Simulation summary

HSE06 on r²SCAN geometries gives an O atom (bonded to 3 In and 1 Zn; 3.99 Å from the defect) at interstitial H (charge +1; as a hydroxyl; nearest metals In at 2.6 Å, In at 2.6 Å, In at 2.8 Å, In at 2.9 Å and In at 3.1 Å) in amorphous InGaZnO_x (In/Ga/Zn molar ratio 3/1/1) (remark: such values missed their lab check; a learned potential made the glass) an electric quadrupole coupling constant C_Q of the O-17 nucleus of 3.25 MHz.
DD-RSH-CAM predicts that B on Cd's site in wurtzite CdSe (P63mc) has a d$_{min}$(B–Se), q = +1 of 2.12 Å and a boron displacement from the lattice site in the +1 charge state of 0.01 Å.
PBE0-D3(BJ) on r²SCAN+rVV10 geometries predicts that the reaction Si-O + H2 → Si-H + H-O of one molecule with one Si-O bond in FSG dielectric (SiOF) with [F] = 7 at.% (Si$_{36}$F$_{8}$O$_{68}$) (at one 1.62 Å bond picked for a low transition state, with the attacked Si bonded to 1 F and 3 O, and the leaving O to 2 Si at an angle of 135° to the bond) (remark: the glass is a bond-switching model) has a calculated zone-center band gap of the bare supercell before adding the molecule of 8.41 eV, a calculated supercell band gap at Γ with the unreacted molecule nearby of 8.45 eV, a calculated transition-state band gap at Γ of 8.23 eV and a calculated Γ-point electronic gap of the cell in the reaction's final state of 8.42 eV.
a mean-field microkinetic model on r²SCAN+rVV10//rev-vdW-DF2 (worse than guessing on published processes) gives thermal ALD of rhodium films on the (111) surface of rhodium from successive pulses of (η5-C5H5)Rh(CO)2, O$_{2}$ and CH$_{3}$OH (doses: 10 Pa for 2 s then 100 Pa for 10 s then 100 Pa for 10 s, with 5 s purges) (remark: this model missed its lab check; depends on steps whose barriers are unknown; the model has no sink for the precursor's carbon, so any that stays limits growth; the slab's lower magnetic state isn't used; no growth of Rh, with solid C favoured; that may be false, as this functional puts deposition too far uphill) a net areal density of Rh atoms added per cycle at 100 °C of 0.00 atoms/nm².
ωB97M-V//ωB97X-D3(BJ) gives the IrS⁺ + S + 2e⁻ channel in electron ionization of gaseous IrS$_{2}$ (remark: not checked against measurements; spin-contaminated) a thermochemical threshold E$_{th}$(0 K) of 12.60 eV.
RPBE predicts that an O vacancy near the interface of SiO2 on relaxed Si0.25Ge0.75(001) (0.1 Å into the Si0.25Ge0.75 from interface 1, total charge 0, reaction: Si-Si + H2 → Si-H + H-Si) (remark: one path at one site in one model; the reactants have a lower arrangement; not checked against measurements) has a forward activation energy of 1.53 eV and an energy of the final state relative to the initial state of -0.02 eV.
r²SCAN+rVV10 predicts that TaCl5 adsorbed on a full inhibitor layer of (dimethylamino)trimethylsilane (bound by SiMe3(NMe2) + H* → SiC3H9* + C2H7N; 2.8 per nm²), less one molecule per cell, on amorphous SiO$_{2}$ surface bearing 4.1 OH groups per nm² (1.45 nm² cell) (remark: one patch of a glass that a learned potential made; the slab has a lower form) has a shortest chlorine–hydrogen distance, from the molecule to the surface of 2.54 Å, a shortest tantalum–oxygen distance, from the molecule to the surface of 2.23 Å, a Δz of the precursor's Ta from the undisturbed layer's top heavy atom, positive above it of -0.4 Å and a net Bader charge on the adsorbed molecule of -0.07 e.
B2GP-PLYP-D3(BJ)//ωB97X-D3(BJ) predicts that the gas-phase ion-pair formation e⁻ + Ir(CO)(NH3) → Ir(CO)⁻ + NH3⁺ + e⁻ (remark: not checked against measurements; includes a large, rough spin-orbit shift) has a thermochemical threshold E$_{th}$(0 K) of 10.40 eV.
r2SCAN gives a Zn atom (bonded to 3 O; 3.36 Å from the defect) at an O vacancy holding one H (charge +1; as H on metal; the missing O was bonded to 1 In and 3 Zn; nearest metals Zn at 1.6 Å, Zn at 2.3 Å, In at 2.3 Å, Zn at 2.9 Å and Zn at 3.6 Å) in In-Zn-O in the amorphous phase (In:Zn at. ratio 1:2) (remark: such values missed their lab check; a learned potential made the glass; includes a lasting rearrangement of the glass) a C_Q (e²qQ/h) of ⁶⁷Zn of 47.8 MHz and an EFG asymmetry parameter η of 0.28.
RPBE//rev-vdW-DF2 predicts that the elementary step AlH$_{2}$Cl* → AlHCl* + H* at the Al/Co-terminated (110) surface of CoAl (remark: this method puts whole depositions too far uphill) has a reaction energy with each species adsorbed separately of -0.19 eV.
r2SCAN gives Zn in an interstitial position (Zn$_\text{i}$) in cubic diamond (carbon) (neutral) a separation between zinc and its 5th closest neighboring carbon atom of 1.92 Å and a Zn–C stretching force constant for the 5th nearest C atom of 10.6 eV/Å².
PBEsol predicts that aluminum and tantalum co-doped Hf$_{0.5}$Zr$_{0.5}$O$_{2}$, monoclinic P21/c polymorph, 12.5% and 12.5% of cation sites respectively (stress-free, one quasi-random Hf12Zr12Al4Ta4O64 cell) (remark: not checked against measurements) has a smallest pseudocubic lattice constant of 5.050 Å, an intermediate-length cell edge in the pseudocubic setting of 5.087 Å and a longest pseudocubic lattice parameter of 5.273 Å.
CCSD(T)//ωB97X-D3(BJ) gives the gas-phase dissociation IrOF2 → IrOF + F (remark: not checked against measurements; some of this molecule's thresholds have a large triples correction) a ΔE$_{diss}$(0 K) of 2.98 eV.
transition-state theory on rev-vdW-DF2//r²SCAN+rVV10 gives the reaction Ru(dmbd)(CO)3 → Ru(CO)3* + dmbd* (Ru(dmbd)(CO)3 = tricarbonyl(2,3-dimethylbutadiene)ruthenium) at a full inhibitor layer of trimethoxy(propyl)silane (bound by Si(nPr)(OMe)3 → SiC5H13O2* + CH3O*; 1.7 per nm²), less one molecule per cell, on clean TiN(100) (1.78 nm² cell, gas at 10 Pa) (remark: not checked against measurements; an unconfirmed saddle; with estimated vibrations) an Arrhenius activation energy E$_{a}$ with the adsorbed state as initial state, T = 250 °C of 1.11 eV, a base-10 logarithm of the unimolecular rate constant from the adsorbed state in s⁻¹ at 250 °C of 2.4 and a base-10 logarithm of the reactive sticking coefficient, 250 °C of -6.7.
ωB97X-D3(BJ) gives gaseous SiCl3(O2CH)⁻ (doublet, anion of: trichloro(formato)silane) a ZPE of 0.777 eV, a smallest harmonic wavenumber of 71 cm^-1 and a maximum harmonic vibrational wavenumber of 3058 cm^-1.
ωB97X-D3(BJ) predicts that the gas-phase transition state leading from MoO$_{2}$Br$_{2}$ + Si(OH)(OSiH$_{3}$)$_{3}$ to MoO$_{2}$(OH)Br + SiBr(OSiH$_{3}$)$_{3}$ (singlet path; second reactant: a molecular model of a lone silanol; surface modeled: silica) has an imaginary frequency ν‡ (absolute value) of 93 cm^-1 and a Hirshfeld group charge Q of the atoms originating from the first reactant of 0.09 e.
HSE06+rVV10 on r²SCAN+rVV10 geometries predicts that one Mo atom on a free-standing pristine ZrS$_{2}$ monolayer with the octahedral 1T structure (remark: not checked against measurements) has a penetration barrier through the sheet from the landing site of 2.67 eV.
rev-vdW-DF2 on r²SCAN+rVV10 geometries gives isolated bismuth atom on a free-standing hexagonal BN monolayer with a quadruple vacancy, formed by removing one N atom and the three atoms bonded to it (remark: not checked against measurements; leaving the opening costs more) a penetration barrier through the sheet from the landing site of 0.24 eV.
rev-vdW-DF2 gives the reaction H2* → 2 H* on Al-terminated γ-TiAl(110) (remark: this method missed its lab check; a lower path, on which other bonds change too, may exist) a forward activation barrier from the adsorbed reactant of 0.89 eV and a transition-state energy referenced to the vapor-phase reactant of 0.84 eV.
r²SCAN+rVV10 gives 4-atom indium cluster on the (111) surface of silicon, each top Si atom capped by one H (unreacted with the surface) (remark: this method missed its lab check; a larger cell may hold a lower, longer shape; rests on an intact structure that is metastable against reacting with the surface) an energy of the heaped or upright form less the flat-lying form of 0.25 eV.
PBEsol gives Mg-substituted polar orthorhombic Hf$_{0.5}$Zr$_{0.5}$O$_{2}$ with Mg on 3.12% of cation sites and 1.56% of the O sites vacant to compensate it (stress-free, one quasi-random Zr16Hf15MgO63 cell, uniform polarization reversal through the tetragonal structure) (remark: the same calculation in r2SCAN+rVV10 missed its lab check; real films switch at far lower fields) an intrinsic coercive field for forward switching, from the steepest slope of the energy path of 11.1 MV/cm and an intrinsic coercive field for backward switching, from the steepest slope of the energy path of 9.9 MV/cm.
LDA gives a (001) superlattice of rutile TiO2 and SiO2 (3 and 3 cation planes in turn, stress-free, space group Amm2, the ideal rutile cell's axes a ≤ b) (remark: not checked against measurements; the cell is polar, so this may be a frozen ferroelectric's response; undoped rutile TiO2 comes out much too soft) an ionic polarisation (point-charge model, formal valences) of 18.5 μC/cm².
r²SCAN with semicore states gives a Zn atom (bonded to 4 O at 1.94 to 2.14 Å) in amorphous InGaZnO$_{4}$ quenched at 270 K/ps (defect-free, quenched sample 3) (remark: such values missed their lab check; a learned potential made the glass) a C_Q (e²qQ/h) of ⁶⁷Zn of 16.4 MHz.
transition-state theory on optB88-vdW//r²SCAN+rVV10 gives the reaction Ru(chd)(CO)3 → Ru(chd)(CO)2* + CO (Ru(chd)(CO)3 = tricarbonyl(1,3-cyclohexadiene)ruthenium) at a full inhibitor layer of acetic acid (bound by AcOH + NH2* → C2H3O2* + NH3; 4.3 per nm²), less one molecule per cell, on amorphous Si$_{3}$N$_{4}$ film surface with NH$_{2}$ and NH site densities of 4.3 and 4.3 nm⁻², respectively (1.16 nm² cell, gas at 10 Pa) (remark: not checked against measurements; an unconfirmed saddle; its edge-sharing tetrahedra may be unusually reactive; one patch of a glass that a learned potential made; the slab has a lower form; with estimated vibrations) a log10 of the net rate per site in s⁻¹ at 150 °C, ignoring competing reactions of -8.5, a log10 of the net rate per site in s⁻¹ at 250 °C, ignoring competing reactions of -6.9 and a log10 of the net rate per site in s⁻¹ at 350 °C, ignoring competing reactions of -5.8.
HSE06 on r²SCAN geometries gives an H atom (neighbours Zn at 1.71 Å (which has 4 O), Zn at 2.13 Å (4 O); nearest O at 2.48 and 2.51 Å) with the most spin in its sphere at interstitial H (charge 0; as H on metal; nearest metals Zn at 1.7 Å, Zn at 2.1 Å, Zn at 2.5 Å, Zn at 2.8 Å and Zn at 3.1 Å) in In-Zn-O in the amorphous phase (In:Zn at. ratio 1:3) (remark: a learned potential made the glass; the structure isn't a minimum in HSE06; this form is never the stable one in HSE06) an isotropic part of the ¹H hyperfine tensor of 920 MHz, a principal value of A(¹H) with the smallest magnitude of 918 MHz, an intermediate-magnitude principal value of the ¹H hyperfine tensor of 920 MHz and an A$_{max}$(¹H) (hyperfine principal value of largest magnitude) of 921 MHz.
r²SCAN+rVV10 predicts that Ru(EtCp)2 adsorbed on Si0.5Ge0.5(100)-(2×1), with one H on each dimer atom (coverage 0.82 per nm², intact) (remark: not checked against measurements; one random arrangement of the alloy) has an adsorption energy E$_{ads}$ (negative = exothermic) of -0.64 eV.
ωB97M-V/C-PCM//B3LYP-D4 predicts that In-As bond breaking by HF(aq) in InAs modeled as an In(OH)$_{2}$(H$_{2}$O)-AsH$_{2}$ cluster (3 further explicit waters, etchant at 1 mol/L, a path on which the metal first binds the new group) (remark: this method missed its lab check; the metal has fewer neighbors than in many solids, so may react far more easily than its film; the metal may hold too few waters; ωB97M-V's barriers on metals are below measured ones) has a ΔG‡ at 25 °C (maximum rise in G from the reactants or any prior on- or off-path minimum) of 103.7 kJ/mol and a log10(k$_{Eyring}$/s⁻¹) per bond at 25 °C with 1 mol/L etchant of -5.4.
HSE06 on r²SCAN+rVV10 geometries gives Gd-substituted polar orthorhombic ZrO$_{2}$ with Gd on 6.25% of cation sites and 1.56% of the O sites vacant to compensate it ((001) film at -1% biaxial strain, one quasi-random Zr30Gd2O63 cell, uniform polarization reversal with oxygen crossing the cation planes, through Pbcm) (remark: not checked against measurements) a switching barrier E$_{b}$ of 175.0 meV per formula unit.
r²SCAN+rVV10 gives the ligand transfer F* + SiCl3(CH3) → Cl* + SiFCl2(CH3), which hands Cl to a top Al atom (originally bonded to 3 O and 3 F) on F-terminated α-Al$_{2}$O$_{3}$(0001) (15.3 F/nm²) (1.37 nm² cell) (remark: not checked against measurements) an initial-state adsorption energy E$_{ads}$ (negative values indicate binding) of -0.33 eV and an E$_{rxn}$ for the most stable form of the surface found, isolated reactants to isolated products of 0.63 eV.
PBE0-D3(BJ) predicts that the gas-phase reaction Hf(vinyl)(NMe2)3 → HfH(NMe2)3 + C2H2 has a transition-state imaginary wavenumber (magnitude) of 358 cm^-1, a breaking C-H bond length in the transition state of 1.883 Å, a breaking Hf-C bond length in the transition state of 2.500 Å and a forming Hf-H bond length in the transition state of 1.882 Å.
HSE06 on r²SCAN+rVV10 geometries gives Be/Ta-substituted TiO$_{2}$ with the α-PbO$_{2}$ crystal structure (1 Ti-site Be and 2 Ti-site Ta per 8 f.u.) (lowest arrangement found, stress-free, space group P1) (remark: not checked against measurements; the α-PbO2-type cell is partly reconstructed; the α-PbO2-type cell's phonons weren't tested) a calculated VBM–CBM gap of 4.4 eV.
r²SCAN-D4//ωB97X-D3(BJ) predicts that gaseous nOctSH (name: 1-octanethiol) (remark: this method's mean absolute error is over its lab check's limit) has a vertical ionization energy of 8.56 eV.